Calculated properties

Crystal & Space group & Case & Method & Bader charge of the P atom (defect charge -1) [e] \\
\hline
Zn4SeS3 & P-43m & P on S's site, an ordered alloy & DFT (r2SCAN) & -0.93 \\